First-principles data

Within PET-OMat-S (machine-learned potential), a Tl-on-In substitution (Tl(In)) in hexagonal Ti₄InN₂S in P6̄m2 (1 in 4) is found to have a substitution energy E_sub of 0.47 eV.
A 2D slab of monoclinic CdClI in P2₁/m (2 layers) was studied in LDA, where its ionization potential equals 6.59 eV.
The (11-20) surface of Ga4AlP3As2 in R3m (3.9 Å film) was studied in r2SCAN+SOC, where its conduction band minimum below the vacuum level equals 3.64 eV.
A thin (100)-oriented layer of Co₂PtNi₃Al₆ (about 12 Å thick ({102} on the underlying tetragonal axes), with Ir for the outermost Co) was studied in PBEsol, where its mean density of states in a window of roughly ±0.2 eV centred on E_F equals 0.442 states/eV per atom, its near-E_F spin polarization equals 5.57 % and its largest local magnetic moment (spin contribution) equals 0.424 μ_B.
the orthorhombic PtPd₂Cu(001) surface in Cmcm (7.6 Å film) was studied in r2SCAN, where its average nearest-neighbour interatomic distance equals 2.611 Å, its geometric slab thickness excluding atomic radii equals 5.793 Å and its separation of the closest pair of atoms equals 2.571 Å.
A 2D slab of trigonal Mg₂CoBr₆ in P3̄1m (1 layer) was studied in rev-vdW-DF2, where its ΔH_f equals -1.29 eV atom⁻¹.
Within r2SCAN, a Ga-on-Zn substitution (Ga(Zn)) (site 3 of 3) in tetragonal Zn₁₂In in I4/mmm (8.33% Ga) is found to have a mean density of states in a window of roughly ±0.4 eV centred on E_F of 0.297 states/eV per atom.
Within r2SCAN, orthorhombic CsK₂CdF₅ in Immm is found to have a CBM effective mass of 0.53 m0.
Within optB86b-vdW, Mg3Sc4Rh in P4/mmm (remark: doubtful: a missing or small moment may come from starting with too little spin, or none) is found to have a largest local magnetic moment (spin contribution) of 0.000 μ_B.
Within HSE06, monoclinic CdInGaO₄ in Cm is found to have a calculated maximum bandgap in the neighbourhood of the Fermi energy of 2.021 eV and a calculated electronic gap between occupied and empty levels of 2.021 eV.
A neutral vacant S site (Va(S)) (site 3 of 6) in trigonal Hf₃ZrS₆Se₂ in P3m1 (48-atom cell) was studied in r2SCAN+D3(BJ), where its average outward displacement of the defect's nearest neighbors equals 0.071 Å and its largest displacement of a host atom equals 0.073 Å.
Within MACE-MPA-0 (machine-learned potential), HfZrCu6 in R-3 is found to have a bulk modulus K of 132 GPa.